Simulation summary

SnGe₃O₈ (Immm, orthorhombic) by r²SCAN -> hole Fröhlich coupling constant 2.7, Fröhlich α for electrons 1.1
gallium nitride (GaN) by r²SCAN -> hole Fröhlich coupling constant 1.1, Fröhlich α for electrons 0.43